We ran LAK on r2SCAN geometries on AlAs:Zn (F-43m, N_Zn = 6.8×10²⁰ cm⁻³, 3.12% of Al sites) (periodic array of neutral dopants, at the undoped r2SCAN lattice, no spin-orbit coupling) (remark: not checked against measurements) and found that its dopant scattering potential for holes (rms matrix element times cell volume, between states 0.55 Å⁻¹ apart and 0.17 eV from the band edge) is 71 eV Å³.

We ran HISS on In on Si's site near the interface of amorphous SiO2 on amorphous InGaZnO4 (0.3 Å into the amorphous SiO2 from interface 2, at a site bonded to 4 O) (remark: one site in one model; shallow levels aren't counted) and found that its stable charge with the Fermi level at the VBM of amorphous InGaZnO4 is 1 e and its stable charge with the Fermi level at the CBM of amorphous InGaZnO4 is -1 e.

When polar orthorhombic (Pca21) ZrO2 with N on 3.12% of the anion sites and compensating vacancies on 1.56% of the O sites ((001) film at 0% biaxial strain, Zr32O61N2 cell, uniform polarization reversal with oxygen crossing the cation planes, through Pbcm) is calculated with r2SCAN+rVV10, the mean travel of the anions relative to the cations is 0.712 Å and the effective charge of an anion over its travel is -2.01 e.

When CoCp2 adsorbed on θ-TaN(0001), with a full layer of NH in the places of the next N (coverage 1.12 per nm², intact) is calculated with vdW-DF2 (remark: not checked against measurements; an idealized termination), the adsorption energy (negative if bound) is -0.52 eV.

We ran LC-ωPBE on a Ga dangling bond (backed by two Sb and one O) near the interface of Al2O3 on Ga-terminated GaSb(001) (0.2 Å into the GaSb from interface 1, the upper cation-terminated (001) face of GaSb against Al2O3, total charge 0, reaction: Ga• + H2O → Ga-OH + H) (remark: one path at one site in one model; the released atom ends up bonded, not free; the reactants have a lower arrangement; not checked against measurements) and found that its energy of the initial state relative to the neutral dangling bond alone and H2O in the gas is 0.12 eV.

We ran TASK on V_O + H near the interface of a-HfO2 on a-Al2O3 (0.9 Å into the amorphous Al2O3 from interface 1) (remark: one site in one model; a metastable level in HSE06; includes a wider rearrangement of the stack; the same calculation in HSE06 missed its lab check) and found that its transition level above valence band of amorphous HfO2 (0/-1) is 3.90 eV.

When adsorbed HBr on bare Ru(10-10) (coverage 1.09 per nm², intact) is calculated with RPBE (remark: at best metastable, as a reacted form is lower in r2SCAN+rVV10), the shortest bond from adsorbate Br to surface Ru is 2.80 Å.

When the intermediate in the aqueous cleavage of the Si-O bond of Si(OH)3-OGe(OH)3 (a cluster model of SiGe's oxide) by OH⁻ with N(CH3)4⁺ (3 further explicit waters, etchant at 1 mol/L, its parts already together, associative path; at this point: adduct) is calculated with B3LYP-D4/C-PCM, the Si-O distance (bond to the leaving group) is 1.782 Å.

We ran HSE06 on r2SCAN geometries on an O atom (bonded to 4 In at 2.07 to 2.55 Å) in non-crystalline In-Zn oxide of metal composition In:Zn = 5:1 (defect-free, quenched sample 3) (remark: such values missed their lab check; a learned potential made the glass) and found that its quadrupole coupling C_Q of ¹⁷O is 3.75 MHz.

We ran transition-state theory on HSE06-D3(BJ)//r2SCAN+rVV10 on the reaction Si3H8(g) + H* → Si2H5* + SiH4(g) (exchange with a surface group; the molecule's Si atom gives one of its own H atoms to the leaving group, and takes the surface's) at a surface Si atom on Si(111):H (1.15 nm² cell) (remark: not checked against measurements) and found that its log10 of the rate constant of crossing the barrier in s⁻¹ (from the adsorbed state, 800 °C) is 4.4 and its log10 of the rate constant of crossing the barrier in s⁻¹ (from the adsorbed state, 1000 °C) is 5.6.

When an ordered monolayer of the amine C4H11N (R-NH2 → RNH2*, R = butyl) on (110) face of bare tantalum (5.21 molecules per nm², 2 per cell) is calculated with r2SCAN+rVV10 on rev-vdW-DF2 geometries (remark: not checked against measurements), the reaction energy per molecule (from the uncoated surface and the gas, negative if favourable) is -1.25 eV and the work function of the uncoated surface is 5.00 eV.

We ran one-shot HSE06 on r2SCAN+rVV10 orbitals and geometries on a free-standing (100) film of 7 cation layers cut from rock salt (Fm-3m) MgO (3×3 cell, bare, doped with 1 Be for Mg per 79 Å² cell, dopants in the middle layers) (remark: not checked against measurements; the k-mesh can miss a band edge) and found that its ionisation energy (face with the higher vacuum level) is 6.28 eV, its ionisation energy (face with the lower vacuum level) is 5.95 eV, its electron affinity (face with the higher vacuum level) is 1.46 eV, its electron affinity (face with the lower vacuum level) is 1.14 eV and its theoretical band gap (counting any surface states) is 4.8 eV.

When a surface Pt atom (bonded to H and 9 Pt; level with the adsorbate-free surface's top heavy atom; one of 3 alike) beside the adsorbed product of the step SiHMe3 → SiMe3* + H* on clean (111) surface of platinum (coverage 0.94 per nm²) is calculated with PBEsol ΔSCF on r2SCAN+rVV10 geometries (remark: its lab check passed, but had no case like this; the program warned about the relaxation's electronic state; the product may have lower forms), the core-level Pt 4f7/2 binding energy (from the Fermi level, calibrated to one measured line) is 70.84 eV and the core-level Pt 4f7/2 binding-energy shift (relative to the substrate's own line) is -0.22 eV.

We ran HSE on Mg on a lattice site adjacent to Sn on a lattice site in cubic diamond (C) (charge +1, spin 1/2, about Cs symmetry, nucleus: C with 3 C at 1.49 to 1.61 Å, 1 Mg at 1.87 Å and 1 Sn at 2.31 Å, 3.11 Å from the atom with the most spin, mean of 2 alike) and found that its principal ¹³C hyperfine value (smallest in size) is 23.5 MHz, its principal ¹³C hyperfine value (middle in size) is 23.8 MHz, its principal ¹³C hyperfine value (largest in size) is 75.8 MHz and its core-polarization part of the isotropic ¹³C hyperfine coupling is -20.2 MHz.

When the reaction NiCp(NO)* → Ni(Cp)* + NO* on Si-terminated NiSi2(111) precovered with 7.8 Cl per nm² (1.15 nm² cell) is calculated with r2SCAN+rVV10//rev-vdW-DF2 (remark: the same calculation in rev-vdW-DF2 missed its lab check on clean surfaces' barriers; an adsorbed state may be short-lived; the surface itself rearranges; the layer rearranges into a higher form than its reference, and a lower one may exist; only an estimate, as no saddle converged), the activation barrier from the adsorbed reactant is 0.86 eV.

We ran r²SCAN on Mn on Al's site in CuAu-ordered GaAlAs2 (P-4m2) (an ordered alloy) and found that its Bader charge of the Mn atom (defect charge +1) is 0.93 e, its Bader charge of the Mn atom (defect charge 0) is 0.94 e and its Bader charge of the Mn atom (defect charge -1) is 0.94 e.

When AlN:Li,Si (8.33 and 16.7 cat%, respectively), layered hexagonal structure with the layers fixed flat (stress-free, one quasi-random Al36Si8Li4N48 cell) is calculated with HSE06 on r2SCAN+rVV10 geometries (remark: not checked against measurements), the highest filled level relative to the wurtzite phase's (aligned at the anions) is -0.08 eV and the lowest empty level relative to the wurtzite phase's (aligned at the anions) is -0.15 eV.

When the gas-phase dissociative ionization e⁻ + VCl3(NHtBu) → VCl3 + NHtBu⁺ (rearranged) + 2 e⁻ is calculated with r2SCAN-D4//ωB97X-D3(BJ) (remark: not checked against measurements), the thermochemical threshold energy at 0 K is 8.17 eV.

We ran r2SCAN+rVV10 on Nb5/Ir(111) (lowest flat-lying form) and found that its shortest Nb-Nb distance within the cluster is 2.79 Å, its shortest distance to a surface Ir atom is 2.46 Å, its net Bader charge on the cluster is 3.73 e, its net Hirshfeld spin moment on the cluster is 3.0 μB and its adhesion energy against the free cluster frozen in this shape (positive if bound) is 22.42 eV.

When an O atom (neighbours Ga at 1.85 Å (which has 4 O), In at 2.02 Å (5 O), In at 2.09 Å (5 O)) in amorphous multicomponent oxide with In, Ga and Zn cations in a mole ratio of 4:1:1 (defect-free, quenched sample 6, rearranged to a lower form, 1 eV broadening, energy scale calibrated to ZnO's measured peak) is calculated with r2SCAN with a full core hole (remark: not checked against measurements; a learned potential made the glass), the peak cross-section of the O K-edge absorption (1st of 3 peaks) is 0.79 Mb, the peak cross-section of the O K-edge absorption (2nd of 3 peaks) is 0.98 Mb and the peak cross-section of the O K-edge absorption (3rd of 3 peaks) is 0.31 Mb.

We ran RPBE//r2SCAN+rVV10 on the reaction Ga* + Cl* + HBr(g) → GaBr* + HCl(g) at a top Ga atom (originally bonded to 3 N and 2 Cl) on GaN(0001) with 3 Cl per 4 outermost Ga atoms (1.05 nm² cell) (remark: not checked against measurements; the polar slab has an unscreened field) and found that its reaction energy of the ligand's uptake is -0.17 eV.

We ran r²SCAN on an O atom (neighbours Ga at 1.83 Å (which has 4 O), Zn at 1.93 Å (5 O), In at 2.25 Å (6 O)) in amorphous multicomponent oxide with In, Ga and Zn cations in a mole ratio of 2:1:1 (defect-free, quenched sample 8) (remark: not checked against measurements; a learned potential made the glass) and found that its initial-state O 1s binding-energy shift (relative to its element's mean in the defect-free film) is -0.34 eV.

When a Mg-on-B substitution in c-BN (in its lowest form at each charge) is calculated with r²SCAN (remark: not checked against measurements), the relaxation volume (charge -1, Fermi level at the valence band top) is 10.3 Å³, the relaxation volume (charge -1, Fermi level at the conduction band bottom) is 9.7 Å³, the slope of the formation energy with tensile biaxial strain in the (001) plane (charge -1, Fermi level at the valence band top) is -394 meV/% and the slope of the formation energy with tensile strain under uniaxial stress along [110] (charge -1, Fermi level at the valence band top) is -198 meV/%.

When the reaction SiH3CH3* → CH3* + SiH3* on Ni/Si-terminated NiSi(111) precovered with 1.9 Me-amd per nm² (1.54 nm² cell, Me-amd: N,N'-dimethylacetamidinate) is calculated with harmonic transition-state theory on optB88-vdW//rev-vdW-DF2 (remark: the same calculation in rev-vdW-DF2 missed its lab check on clean surfaces' barriers; the barrier may be too high, as the path starts above the reactants' lowest state; the layer rearranges into a higher form than its reference, and a lower one may exist; the search may have missed a lower arrangement of the layer; only an estimate, as no saddle converged), the log10 of the forward rate constant in s⁻¹ (200 °C) is -8.8, the log10 of the forward rate constant in s⁻¹ (300 °C) is -5.3, the log10 of the forward rate constant in s⁻¹ (400 °C) is -2.9 and the log10 of the reaction probability per collision from the gas (300 °C, if the layer doesn't block it) is -16.3.